Computed values

Crystal  Symmetry  System  Method  Remark  Magnetic moment [μB per atom]  expt.
MnCaCl6  No. 5  -  LDA  -  0.4  -
PdRh3Co6  Amm2  -  r2SCAN  -  1.4  -
Ni3In  Pm-3m  +1% uniaxial strain along [110]  r2SCAN  -  0.2  -
Mn3Ta2Si  No. 166  -  LDA  -  0.4  -
GaMnGe  No. 129  uniaxial strain ε = -1.6% along [100]  r2SCAN  -  1.0  unstrained GaMnGe (Cu2Sb type, P4/nmm): saturation moment per atom 0.553 μB
NiMn2Cr  No. 123  uniaxial strain ε = -0.75% along [100]  optB88-vdW  doubtful  1.2  -
AlMn2B2 MAB phase  No. 65  -  optB88-vdW+SOC  -  0.1  -
FeMn2Ta3  No. 123  -  optB88-vdW+SOC  -  0.1  -
Cu4NbIn  No. 216  -  r2SCAN  doubtful  0.3  -
TiLaO  No. 129  -  LDA  -  0.0  -
PdNi2Ga  P4/mmm  +0.8% biaxial strain in the (110) plane  MS-PBEl  -  0.2  -
rhombohedral FeBiO3  No. 161  uniaxial strain ε = -0.5% along [0001]  HSE06  -  0.0  FeBiO3 (perovskite): saturation moment per atom 0.01 μB (in a saturating field, 5 K, weak ferromagnetism of canted antiferromagnet, epitaxial film, SQUID magnetometry)
CuC2N2O2  P-1  -  optB86b-vdW+SOC  not the ground state  0.0  -
L21 GaIr2Mn  -  -  PBEsol  -  1.0  -
beta-TiBr3  P63/mcm  at 2 GPa  MS-PBEl  doubtful: the k-mesh, or the interpolation on it, may be too coarse  0.0  -
AlTiRu  No. 107  shear strain of +2.25% between the [110] and [001] directions  r2SCAN  -  0.3  -
RhSc4Mg3  No. 123  -  LDA  doubtful  0.0  -
Cu3NCl2I  No. 6  -  TASK  -  0.2  -
CrAu8  I4/mmm  -  MN15-L  -  0.5  -
SnVS2Se2  No. 6  at 6 gigapascals  r2SCAN+D3(BJ)  -  0.2  -
NiPtCo2Cu2  No. 123  -  WC  -  0.7  -
FeZn5  R32  -  r2SCAN+rVV10  not the ground state  0.4  -
Al4Ga3InEu2Ba2  No. 107  -  r2SCAN  -  1.2  -
AlGd3C  No. 221  -  r2SCAN  -  4.3  -